{"compound": "diamond cubic Si", "space_group": "Fd-3m", "system": "Bi on Si's site next to Se on Si's site, charge 0, spin 1/2, about C3v symmetry, nucleus: Bi with 3 Si at 2.62 to 2.63 Å and 1 Se at 3.16 Å, part of the defect, 3.86 Å from the atom with the most spin", "method": "r2SCAN on HSE06 geometries", "remark": "probably depends on the cell's size", "Voronoi atomic spin population ρ [electrons]": 0.006}
{"compound": "dissociation of adsorbed CuI into Cu and I on the Al-terminated (001) surface of θ-CuAl2 at a CH3 precoverage of 6.8 nm⁻²", "system": "slab area 1.46 × 10⁻¹⁴ cm² per cell", "method": "harmonic transition-state theory on RPBE//rev-vdW-DF2", "remark": "the surface itself rearranges; the layer rearranges into a higher form than its reference, and a lower one may exist; no saddle, as the path falls straight to the products", "log₁₀ of the forward rate constant kf (s⁻¹) at 200 °C": 7.8, "log₁₀ of the forward rate constant kf (s⁻¹) at 300 °C": 8.6, "log₁₀ of the forward rate constant kf (s⁻¹) at 400 °C": 9.1, "log10 of the probability of reaction per impinging gas molecule at 300 °C, provided the layer does not block it": 0.0}
{"compound": "H/Ge(110)", "system": "neutral Se atom on Ge's site, slab model with a 1.36 nm² lateral cell", "method": "r2SCAN+rVV10", "remark": "this method missed its lab check; the dopant has lost some of that site's bonds", "E(top layer) − E(layer 6) [eV]": -0.76, "E_seg, sixth layer → top layer, with the top-site H released as ½ H2 gas (negative = favourable) [eV]": -1.24}
{"compound": "β-Si3N4", "system": "Ge_Si–Ge_Si center, charge -1, spin 1/2, about C1 symmetry, nucleus: Si with 4 N at 1.65 to 1.74 Å, 3.02 Å from the atom with the most spin", "method": "PBEsol on HSE06 geometries", "remark": "this charge is never the stable one", "Voronoi atomic spin population ρ [electrons]": 0.032}
{"compound": "bare Al(111)", "system": "ordered monolayer of the amine C12H27N (R-NH2 → RNH2*, R = dodecyl), 4.15 molecules per nm², 2 per cell", "method": "rev-vdW-DF2", "remark": "this kind of calculation missed its lab check; such changes were mostly too negative; a thicker slab binds a little more weakly; its size may be too small, as electrons may leak into the layer", "overlayer-induced change in work function ΔW [eV]": -2.47}
{"compound": "bare Rh(111)", "system": "surface Rh atom (bonded to 9 Rh, and to Br of the adsorbate; level with the adsorbate-free surface's top heavy atom; one of 4 alike) beside intact adsorbed TiBr4, coverage 1.01 per nm²", "method": "r2SCAN ΔSCF on r2SCAN+rVV10 geometries", "remark": "its lab check passed, but had no case like this; partly dissociated, with a bond stretched by over 18%", "Rh 3d5/2 binding energy (referenced to the Fermi level, calibrated to one measured line) [eV]": 306.84, "Rh 3d5/2 binding energy shift relative to the substrate peak [eV]": -0.38, "initial-state Rh 3d5/2 chemical shift referenced to the substrate signal [eV]": -0.45, "final-state term of ΔEB(Rh 3d5/2) relative to the substrate peak [eV]": 0.07}
{"compound": "amine-functionalized monoclinic HfO2(001) (3.8 bridging NH2 per nm², 3.8 bridging OH per nm²)", "system": "band of the symmetric N-H stretch of NH2 bonded to two Hf (3 modes per cell) at the reacting site before the step N-H* + HfCl4 → N-HfCl3* + HCl, computational cell 1.1 nm² in area", "method": "rev-vdW-DF2", "average length of the stretching bonds [Å]": 1.023}
{"compound": "wurtzite AlN", "system": "B_Al–Si_Al center, charge 0, spin 1/2, about C1 symmetry, nucleus: Al with 4 N at 1.89 to 1.94 Å, 3.09 Å from the atom with the most spin", "method": "DD-PBE0 on HSE06 geometries", "remark": "the isotropic part lacks core polarization", "isotropic hyperfine parameter a for ²⁷Al [MHz]": 29.4, "²⁷Al anisotropic hyperfine constant b (A∥ = a + 2b) [MHz]": 1.83}